DFT results

Formula & Space group & System & Theory & Remark & Result \\
\hline
monoclinic HfO2 & P21/c & point defect Co_Hf, spin state with total moment 4 μB for defect charge +1 and 5 μB for defect charge 0, metastable form of the defect at charge +1 & hybrid DFT (HSE06) & the same atoms are lower as another defect; may be a broken-symmetry spin state; the host itself traps this carrier about as well & transition level above valence band (+1/0) 0.30 eV; transition level below conduction band (+1/0) 5.42 eV \\
surface-bound OH on aluminum-terminated θ-CuAl2(001) & - & - & r2SCAN+rVV10//rev-vdW-DF2 & the same calculation in rev-vdW-DF2 missed its lab check & formation energy (against H2O(g) and H2(g)) -1.74 eV \\
polar orthorhombic ZrO2 (space group 29) with a cation-site Ce fraction of 6.25% & - & film orientation (111), biaxial strain +3%, one Zr30Ce2O64 SQS, switching path: uniform, via tetragonal & HSE06 on r2SCAN+rVV10 geometries & the tetragonal structure is distorted & calculated band gap (at the transition state) 3.98 eV \\
gas-phase addition of HCHO to MoO2Cl2 to form Mo(HCOO)(OH)Cl2 & - & - & PW6B95-D3(BJ)//ωB97X-D3(BJ) & not checked against measurements & transition-state enthalpy at 298 K (relative to the separated reactants, triplet path, step 2 of 2) 224.7 kJ/mol \\